- ordered Ta0.5Nb0.5C (space group P-6): PET-MAD-S 1.6 (machine-learned potential) (remark: without LO-TO splitting) highest zone-center phonon frequency 780 cm⁻¹
- NaCuS (space group P4/nmm): r2SCAN bulk modulus 55 GPa